Simulation summary

PBEsol+D3(BJ) run on cubic B₄P₃Sb (space group No. 215) (remark: doubtful: it includes the strain energy of another functional's geometry) finished: enthalpy of mixing ΔH_mix from the F-43m end members BP and BSb = 105.3 meV per atom